Relaxed structures from a DFT study of the etch step (*N)(*O)2Si(NH2) + HCl(g) → (*N)(*O)2SiCl + NH3(g) (HCl replacing NH2) on amorphous Si2N2O with 1.7 NH2, 3.4 OH and 3.4 NH per nm²

They can include metastable forms, forms that only their symmetry keeps from distorting, and reference structures, such as a clean host or a free molecule. Many lattices were held, and may come from another functional. Learned potentials proposed many of the starting structures, and made any amorphous part.

A slab (1 Cl, 25 H, 38 N, 18 O and 35 Si atoms), relaxed in r2SCAN+rVV10 with the first 43 atoms held:
117
Lattice="10.922 0 0 0.0679 10.7905 0 0 0 25" pbc="T T F"
H 0.708 9.594 6
H 10.115 7.177 6.79
N 0.896 10.101 6.853
H 7.609 5.787 6.981
H 4.85 7.588 7.139
H 3.106 3.447 7.18
H 0.412 4.178 7.151
H 6.426 8.573 7.28
H 3.903 5.499 7.486
H 7.761 3.693 7.649
O 9.733 1.228 7.785
H 4.053 0.94 7.923
N 7.094 8.241 7.956
Si 10.594 10.637 7.956
N 2.712 3.195 8.079
Si 4.576 6.609 8.206
Si 7.427 6.565 8.23
Si 10.137 7.73 8.165
N 9.49 9.339 8.226
N 7.232 0.273 8.261
Si 1.631 9.395 8.302
H 3.095 9.39 8.338
N 7.762 3.069 8.437
Si 1.142 3.917 8.402
H 6.286 0.528 8.525
Si 8.35 1.501 8.583
N 0.922 7.84 8.628
Si 3.59 1.934 8.909
Si 7.85 9.495 8.861
N 6.018 6.035 9.082
N 8.939 6.819 9.06
N 0.775 10.541 9.269
N 3.588 7.161 9.469
O 0.424 2.97 9.571
N 1.164 5.246 9.554
Si 1.85 6.815 9.665
O 4.874 2.335 9.835
O 2.588 1.441 10.069
Si 8.107 3.356 10.133
N 8.503 1.684 10.305
N 9.365 4.446 10.44
Si 9.002 6.091 10.548
Si 0.161 4.258 10.594
Si 1.459 0.439 10.606
N 7.649 9.662 10.615
Si 6.161 5.466 10.729
N 6.686 3.828 10.958
Si 3.833 7.177 11.189
Si 7.761 0.542 11.258
Si 5.562 2.565 11.296
O 10.339 6.6 11.289
N 2.102 7.257 11.347
O 2.457 10.039 11.269
N 7.521 6.319 11.384
O 4.796 5.892 11.501
N 0.427 1.041 11.876
N 6.264 1.109 11.983
N 0.138 9.111 12.048
O 4.385 8.378 12.14
Si 1.81 8.785 12.065
O 4.588 3.361 12.303
N 0.425 4.01 12.32
Si 7.959 9.223 12.33
Si 10.437 7.646 12.539
N 8.798 10.738 12.536
Si 10.466 10.611 12.666
Si 0.832 2.405 12.868
Si 8.013 6.45 13.014
N 8.841 7.932 12.965
N 2.449 2.207 13.326
N 6.646 9.332 13.441
Si 5.923 0.173 13.474
Si 3.668 3.359 13.607
Si 10.755 5.074 13.688
N 8.984 5.152 13.712
N 0.361 6.741 13.695
N 2.295 8.681 13.72
Si 3.973 8.962 13.668
N 4.31 10.67 13.77
O 3.154 4.798 14.112
O 10.903 2.134 14.267
N 6.899 6.465 14.293
O 10.731 10.451 14.289
Si 3.24 1.113 14.425
O 6.599 1.005 14.725
Si 6.434 8.113 14.746
O 6.739 3.714 14.76
Si 7.673 5.018 14.85
Si 1.365 7.669 14.784
N 4.359 2.411 14.887
N 4.759 8.173 14.936
Si 0.328 0.85 15.228
N 0.57 4.574 15.152
Si 6.005 2.375 15.37
H 4.26 7.422 15.411
N 2.009 0.666 15.527
H 0.347 3.642 15.468
Si 2.221 4.999 15.475
H 10.74 9.062 15.518
N 2.331 6.663 15.774
O 0.476 8.464 15.899
O 7.32 8.57 16.036
H 2.281 10.764 16.242
H 3.368 3.403 16.476
N 8.292 5.034 16.538
H 9.548 0.664 16.645
O 10.475 0.925 16.646
H 9.192 5.504 16.643
O 2.729 4.092 16.714
H 2.328 6.931 16.753
H 7.037 8.068 16.826
H 8.359 4.084 16.916
N 6.376 2.408 17.034
H 7.482 5.545 17.13
H 6.292 1.551 17.564
H 6.016 3.188 17.576
Cl 5.926 6.217 17.665
